Computed values

According to BEEF-vdW on rescaled rev-vdW-DF2 geometries, substitutional Ge on the Si site 3.5 Å below the Ni-terminated δ-Ni₂Si(100) surface (axis convention b < a < c) (remark: the same calculation in rev-vdW-DF2 missed its lab check on pure metals; the clean slab may be magnetic) has a ΔE_sub (Ge from Ge(s), Si to Si(s)) of 0.79 eV.
According to r2SCAN+rVV10 on rescaled rev-vdW-DF2 geometries, In in place of one Sc atom 4.9 Å below the Al/Sc-terminated Al3Sc(111) surface (remark: the same calculation in rev-vdW-DF2 missed its lab check on pure metals) has a substitution energy E_sub with InH₃ gas minus 3/2 H₂ as the In reservoir and solid Sc as the Sc reservoir of 1.60 eV.
According to BEEF-vdW on rescaled rev-vdW-DF2 geometries, Ge substituting for one Ti atom at a depth of 1.3 Å in Al-terminated γ-TiAl(110) (indices given with respect to the four-atom unit cell) (remark: the same calculation in rev-vdW-DF2 missed its lab check on pure metals) has a ΔE_sub (Ge from Ge(s), Ti to Ti(s)) of -0.13 eV and an E_seg (vs. equivalent site 4.2 Å deep, negative when this site is preferred) of -0.36 eV.
At the rev-vdW-DF2 level, one C atom filling a single Ti vacancy 4.7 Å beneath the Si-terminated (111) facet of TiSi₂ (C54) (a < b < c setting, C relaxes off-site) (remark: this method missed its lab check on pure metals; the clean surface is partly reconstructed; metastable, as a structure with a displaced host atom lies lower) shows a reaction energy for C substitution on the Ti site, consuming CH₄(g) and producing 2 H₂(g) and Ti(s) of 6.15 eV.
At the rev-vdW-DF2 level, Ag in place of one Rh atom 5.2 Å below the Rh(110) surface (remark: this method missed its lab check on pure metals) shows a ΔE_sub (Ag from Ag(s), Rh to Rh(s)) of 1.09 eV.
According to BEEF-vdW on rescaled rev-vdW-DF2 geometries, one gallium atom incorporated on the molybdenum sublattice of Mo₃Si at 2.4 Å below the silicon-terminated (110) face (remark: the same calculation in rev-vdW-DF2 missed its lab check on pure metals) has a substitution energy E_sub with GaH₃ gas minus 3/2 H₂ as the Ga reservoir and solid Mo as the Mo reservoir of 0.05 eV and an E_seg (vs. equivalent site 4.1 Å deep, negative when this site is preferred) of -0.11 eV.
According to RPBE on rescaled rev-vdW-DF2 geometries, Zn in place of one Ru atom 2.2 Å below the Ru/Si-terminated CsCl-type RuSi(110) surface (remark: the same calculation in rev-vdW-DF2 missed its lab check on pure metals) has a ΔE_sub (Zn from Zn(s), Ru to Ru(s)) of 2.12 eV and an E_seg (vs. equivalent site 4.2 Å deep, negative when this site is preferred) of -0.66 eV.
According to r2SCAN+rVV10 on rescaled rev-vdW-DF2 geometries, one ruthenium atom incorporated on the cobalt sublattice of CoSi at 0.9 Å below the Co/Si-terminated (100) face (remark: the same calculation in rev-vdW-DF2 missed its lab check on pure metals; the slab may have a lower magnetic state; the clean slab may be magnetic) has an incorporation energy of Ru in place of Co with respect to crystalline Ru and ferromagnetic crystalline Co of -0.25 eV.
At the rev-vdW-DF2 level, one gallium atom incorporated on the iridium sublattice of IrSi at 3.5 Å below the silicon-terminated (011) face (axis convention b < a < c) (remark: this method missed its lab check on pure metals; a whole plane shifted sideways, so it may depend on the slab's size) shows a substitution energy E_sub with GaH₃ gas minus 3/2 H₂ as the Ga reservoir and solid Ir as the Ir reservoir of -0.46 eV.
At the RPBE on rescaled rev-vdW-DF2 geometries level, substitutional N at a top-layer Si site of the Si-terminated NbSi₂(101̄2) surface (nitrogen relaxes away from the ideal site) (remark: the same calculation in rev-vdW-DF2 missed its lab check on pure metals) shows a substitution energy E_sub with NH₃ gas minus 3/2 H₂ as the N reservoir and solid Si as the Si reservoir of 1.33 eV and an E_seg (vs. equivalent site 4.1 Å deep, negative when this site is preferred) of -2.13 eV.
According to rev-vdW-DF2, Ag_Ir in Ir(111) (site depth 2.2 Å) (remark: this method missed its lab check on pure metals) has a ΔE_sub (Ag from Ag(s), Ir to Ir(s)) of 1.45 eV and an E_seg (vs. equivalent site 4.4 Å deep, negative when this site is preferred) of -0.08 eV.
According to rev-vdW-DF2, substitutional Ga at a lattice site 0.8 Å below the stepped Ru(101̄5) surface (remark: this method missed its lab check on pure metals) has a substitution energy E_sub with GaH₃ gas minus 3/2 H₂ as the Ga reservoir and solid Ru as the Ru reservoir of -2.84 eV and an E_seg (vs. equivalent site 3.9 Å deep, negative when this site is preferred) of -1.27 eV.